We ran DFT (PBEsol) on the tin silicide SnSi3 in Fmm2 ([100], [001] shear strain component = +3.6%) and found that its strain energy is 3.757 meV atom⁻¹ and its shearing stress (τ) is 1.364 GPa. We ran GW (G0W0@PBE) on cubic perovskite BaO3Ti (ε_biax = +2% in the (001) plane) and found that its computed band-gap energy is 2.82 eV. Measurements on unstrained BaO3Ti (Pm-3m) find a band gap of 3.41 eV (thermal gap from high-temperature equilibrium conductivity (above 600 C), conductivity minimum vs PO2). We ran DFT-LDA on the tungsten molybdenum oxide WMoO6 in P4cc and found that its ΔEf is -2.49 eV per atom. When the bismuth germanide Bi4Ge in I4/mmm is calculated with r2SCAN+D3(BJ) (remark: doubtful: it includes the strain energy of another functional's geometry), the ΔEf is 0.28 eV per atom.